First-principles data

With AM05, we obtain for Au2NiIn (No. 139) (cell parameters taken from Au2AgIn) a N(E) within ~0.2 eV of E_F of 0.588 states/eV per atom, an avg. Fermi velocity v_F of 6.706 10⁵ m/s and a maximum local spin moment of 0.000 μ_B.